Computed values

Co5 Fe1 Zn2 (space group I4/mmm)
functional: PET-OMat-S (machine-learned potential)
formation energy from the elements: 0.0 eV/atom

S2 Sn1 Zn1 (space group Cm)
functional: r2SCAN+D3(BJ)
formation energy from the elements: -0.6 eV/atom

B2 Co1 La1 Ru1 (space group I-4m2)
functional: r2SCAN+rVV10
formation energy from the elements: -0.5 eV/atom

S3 Se1 Sn2 Sr2 (space group Cm)
functional: DFT (PBEsol)
formation energy from the elements: -1.3 eV/atom

Au2 Co2 Cu4 Ru1 (space group Immm)
functional: hybrid DFT (HSE06)
remark: doubtful: it includes the strain energy of another functional's geometry
formation energy from the elements: 0.1 eV/atom

Bi1 In3 S6 Sb2 (space group Cm)
functional: DFT-LDA
formation energy from the elements: -0.4 eV/atom

NaAg2AsO4 (space group I-42m)
functional: DFT (PBEsol)
formation energy from the elements: -1.0 eV/atom

CsPbIBr2 (cesium lead iodide dibromide) (space group Pmn2_1)
functional: PET-MAD-S 1.6 (machine-learned potential)
formation energy from the elements: -1.5 eV/atom

Ag1 Au4 Pt1 (space group Cmc2_1)
functional: rMS-RPBEl
remark: doubtful: it includes the strain energy of another functional's geometry
formation energy from the elements: 0.0 eV/atom

Cs3 K4 S4 Tl1 (space group Pm)
functional: DFT (r2SCAN)
formation energy from the elements: -1.1 eV/atom

In1 Se1 Tl1 (space group C2/m)
functional: hybrid DFT (HSE06)
remark: doubtful: it includes the strain energy of another functional's geometry
formation energy from the elements: -0.4 eV/atom

α-triniobium octabromide, free-standing 2D crystal, number of layers: 1
functional: SevenNet-0 (machine-learned potential)
remark: doubtful: it includes the strain energy of another functional's geometry
formation energy from the elements: -1.0 eV/atom

Au1 Ba8 In2 (space group C2/m)
functional: PET-OMAD-S (machine-learned potential)
formation energy from the elements: -0.3 eV/atom

Cu2 Ge1 Ti1 (space group P4/mmm)
functional: DFT (r2SCAN)
formation energy from the elements: -0.2 eV/atom

Ag4 Ge1 S6 Si1 (space group Cm)
functional: PET-OMAD-S (machine-learned potential)
formation energy from the elements: -0.3 eV/atom

Nb2Ru3Al (space group P4/mmm)
functional: vdW-DF
remark: doubtful: it includes the strain energy of another functional's geometry
formation energy from the elements: -0.4 eV/atom